Calculated properties

crystal; symmetry; case; functional; remark; result
4H-SiC; P63mc; Co on C's site, 4H polytype, quasi-cubic (k) C site, charge +1, Co relaxed off the site, like an interstitial beside a vacancy, no free-carrier scattering, 1e20 defects/cm³; PBEsol (partly with r2SCAN force constants) + T-matrix and Boltzmann transport; "the same calculation in r2SCAN missed its lab check on dopants that give free carriers; from a small supercell, whose images affect the defect strongly; rough, as a distortion around the defect is nearly unstable"; "mean inverse phonon lifetime at 2 THz from the defect mass difference alone 0.26 ns⁻¹; mean inverse phonon lifetime at 3 THz from the defect mass difference alone 1.6 ns⁻¹; mean inverse phonon lifetime at 4 THz from the defect mass difference alone 7.0 ns⁻¹; mean inverse phonon lifetime at 6 THz from the defect mass difference alone 100 ns⁻¹; mean inverse phonon lifetime at 8 THz from the defect mass difference alone 93 ns⁻¹; mean inverse phonon lifetime at 12 THz from the defect mass difference alone 50 ns⁻¹"
gas-phase abstraction MoH2Cp2 + Cl → MoHCp2 + HCl; -; -; collision theory for hard spheres 5 Å across; "not checked against measurements; no saddle was found, and the real rate may be far lower"; "upper limit to log₁₀ k at 100 °C (high-pressure limit, k in cm³ molecule⁻¹ s⁻¹) -9.4; upper limit to log₁₀ k at 200 °C (high-pressure limit, k in cm³ molecule⁻¹ s⁻¹) -9.3; upper limit to log₁₀ k at 300 °C (high-pressure limit, k in cm³ molecule⁻¹ s⁻¹) -9.3; upper limit to log₁₀ k at 400 °C (high-pressure limit, k in cm³ molecule⁻¹ s⁻¹) -9.3"
trifluoroacetylacetone (enol) adsorbed on bare Mo(110); -; coverage 0.89 × 10¹⁴ cm⁻², molecular state; rev-vdW-DF2; the same calculation in r2SCAN+rVV10 missed its lab check; E_ads (negative for stable adsorption) -2.79 eV
Cu-for-Al substitution at the Σ5 (310)[001] symmetric tilt grain boundary in RuAl of CsCl type; -; one impurity atom per 0.84 nm²; RPBE; not checked against measurements; Rice-Wang change in work of separation per solute atom, solute at its most stable site on either fracture surface (negative if embrittling) 0.13 eV